Simulation summary

According to DFT-r2SCAN, BaGeSi3O9 (P-6c2, #188) (temperature: 300 K) has a frequency at 50% cumulative lattice thermal conductivity of 76 cm⁻¹ and a frequency at 90% cumulative lattice thermal conductivity of 321 cm⁻¹.
At the DFT-r2SCAN level, K2Hf3OF12 (R-3m, #166) (temperature: 300 K) shows a frequency at 50% cumulative lattice thermal conductivity of 54 cm⁻¹ and a frequency at 90% cumulative lattice thermal conductivity of 130 cm⁻¹.
According to r²SCAN+rVV10, RbCaAs (P4/nmm) (at 600 K) has a frequency at 50% cumulative lattice thermal conductivity of 64 cm⁻¹ and a frequency at 90% cumulative lattice thermal conductivity of 204 cm⁻¹.
According to r²SCAN+U, CrVO3 (R-3) (at 600 K) has a frequency at 50% cumulative lattice thermal conductivity of 121 cm⁻¹ and a frequency at 90% cumulative lattice thermal conductivity of 282 cm⁻¹.
At the DFT-r2SCAN level, HfZr2Pd4Sb4 (I-42m, #121) (temperature: 300 K) shows a frequency at 50% cumulative lattice thermal conductivity of 41 cm⁻¹ and a frequency at 90% cumulative lattice thermal conductivity of 98 cm⁻¹.
At the DFT-r2SCAN level, Ba3ScRhO6 (R-3c, #167) (temperature: 300 K) shows a frequency at 50% cumulative lattice thermal conductivity of 63 cm⁻¹ and a frequency at 90% cumulative lattice thermal conductivity of 228 cm⁻¹.
At the DFT-r2SCAN level, AuIn3O6 (P-1, #2) (temperature: 600 K) shows a frequency at 50% cumulative lattice thermal conductivity of 59 cm⁻¹ and a frequency at 90% cumulative lattice thermal conductivity of 196 cm⁻¹.
According to r²SCAN+rVV10, AlPTe4 (P-42c) (at 300 K) has a frequency at 50% cumulative lattice thermal conductivity of 23 cm⁻¹ and a frequency at 90% cumulative lattice thermal conductivity of 104 cm⁻¹.
According to DFT-r2SCAN, GdCu2O4 (C2/c) (at 300 K) has a frequency at 50% cumulative lattice thermal conductivity of 62 cm⁻¹ and a frequency at 90% cumulative lattice thermal conductivity of 145 cm⁻¹.
According to DFT-r2SCAN, CuGaRhO4 (P4_122, #91) (temperature: 600 K) has a frequency at 50% cumulative lattice thermal conductivity of 50 cm⁻¹ and a frequency at 90% cumulative lattice thermal conductivity of 170 cm⁻¹.
At the DFT-r2SCAN level, CaB4O7 (Pmn21) (at 300 K) shows a frequency at 50% cumulative lattice thermal conductivity of 137 cm⁻¹ and a frequency at 90% cumulative lattice thermal conductivity of 562 cm⁻¹.
At the DFT-r2SCAN level, Gd2MoO6 (I41/acd) (at 600 K) shows a frequency at 50% cumulative lattice thermal conductivity of 138 cm⁻¹ and a frequency at 90% cumulative lattice thermal conductivity of 528 cm⁻¹.
According to DFT-r2SCAN, L12 Mn3Ge (temperature: 300 K) has a frequency at 50% cumulative lattice thermal conductivity of 146 cm⁻¹ and a frequency at 90% cumulative lattice thermal conductivity of 212 cm⁻¹.
At the r²SCAN+rVV10 level, Zn2Sn2As3P (C2, #5) (temperature: 600 K) shows a frequency at 50% cumulative lattice thermal conductivity of 39 cm⁻¹ and a frequency at 90% cumulative lattice thermal conductivity of 90 cm⁻¹.
According to DFT-r2SCAN, SrYCuS3 (Pnma, #62) (temperature: 300 K) has a frequency at 50% cumulative lattice thermal conductivity of 54 cm⁻¹ and a frequency at 90% cumulative lattice thermal conductivity of 136 cm⁻¹.
According to r²SCAN+rVV10, nickel hexathiohypodiphosphate (NiPS3) (C2/m, #12) (temperature: 300 K) has a frequency at 50% cumulative lattice thermal conductivity of 59 cm⁻¹ and a frequency at 90% cumulative lattice thermal conductivity of 122 cm⁻¹.
At the DFT-r2SCAN level, HfZrSi2O8 (I-4m2, #119) (temperature: 300 K) shows a frequency at 50% cumulative lattice thermal conductivity of 87 cm⁻¹ and a frequency at 90% cumulative lattice thermal conductivity of 239 cm⁻¹.
At the r²SCAN+rVV10 level, elemental phosphorus (P) (P-3m1, #164) (temperature: 600 K) shows a frequency at 50% cumulative lattice thermal conductivity of 123 cm⁻¹ and a frequency at 90% cumulative lattice thermal conductivity of 183 cm⁻¹.
According to DFT-r2SCAN, SnGeMoO6 (P4_2nm, #102) (temperature: 300 K) has a frequency at 50% cumulative lattice thermal conductivity of 89 cm⁻¹ and a frequency at 90% cumulative lattice thermal conductivity of 228 cm⁻¹.
At the DFT-r2SCAN level, scheelite-type ScVO4 (I41/a) (at 600 K) shows a frequency at 50% cumulative lattice thermal conductivity of 122 cm⁻¹ and a frequency at 90% cumulative lattice thermal conductivity of 405 cm⁻¹.
According to DFT-r2SCAN, Ba3ZnO4 (R-3c, #167) (temperature: 300 K) has a frequency at 50% cumulative lattice thermal conductivity of 44 cm⁻¹ and a frequency at 90% cumulative lattice thermal conductivity of 157 cm⁻¹.
According to r²SCAN+U, CrVF6 (R-3) (at 600 K) has a frequency at 50% cumulative lattice thermal conductivity of 88 cm⁻¹ and a frequency at 90% cumulative lattice thermal conductivity of 335 cm⁻¹.
According to DFT-r2SCAN, ZrTi3N4 (Pm-3m) (at 600 K) has a frequency at 50% cumulative lattice thermal conductivity of 132 cm⁻¹ and a frequency at 90% cumulative lattice thermal conductivity of 210 cm⁻¹.
At the r²SCAN+rVV10 level, Ca3BiN (P63/mmc) (at 300 K) shows a frequency at 50% cumulative lattice thermal conductivity of 79 cm⁻¹ and a frequency at 90% cumulative lattice thermal conductivity of 220 cm⁻¹.
According to DFT-r2SCAN, Zn2GaTaN4 (Pmn2_1, #31) (temperature: 300 K) has a frequency at 50% cumulative lattice thermal conductivity of 64 cm⁻¹ and a frequency at 90% cumulative lattice thermal conductivity of 141 cm⁻¹.
According to DFT-r2SCAN, Cu2MnGaS4 (I-42m, #121) (temperature: 300 K) has a frequency at 50% cumulative lattice thermal conductivity of 44 cm⁻¹ and a frequency at 90% cumulative lattice thermal conductivity of 76 cm⁻¹.
According to DFT-r2SCAN, half-Heusler HoNiSb (temperature: 600 K) has a frequency at 50% cumulative lattice thermal conductivity of 70 cm⁻¹ and a frequency at 90% cumulative lattice thermal conductivity of 145 cm⁻¹.
At the r²SCAN+U level, Sr3AcMn2O8 (Amm2) (at 300 K) shows a frequency at 50% cumulative lattice thermal conductivity of 66 cm⁻¹ and a frequency at 90% cumulative lattice thermal conductivity of 364 cm⁻¹.
According to r²SCAN+U, Sr3LaMnCrO8 (Amm2) (at 600 K) has a frequency at 50% cumulative lattice thermal conductivity of 65 cm⁻¹ and a frequency at 90% cumulative lattice thermal conductivity of 319 cm⁻¹.
At the DFT-r2SCAN level, Ta2NiRuSn2 (I-42d) (at 600 K) shows a frequency at 50% cumulative lattice thermal conductivity of 55 cm⁻¹ and a frequency at 90% cumulative lattice thermal conductivity of 127 cm⁻¹.
According to DFT-r2SCAN, TaPt2 (Cmcm) (at 600 K) has a frequency at 50% cumulative lattice thermal conductivity of 52 cm⁻¹ and a frequency at 90% cumulative lattice thermal conductivity of 117 cm⁻¹.
According to DFT-r2SCAN, lanthanum(III) phosphate (LaPO4) (Cmcm, #63) (temperature: 600 K) has a frequency at 50% cumulative lattice thermal conductivity of 67 cm⁻¹ and a frequency at 90% cumulative lattice thermal conductivity of 194 cm⁻¹.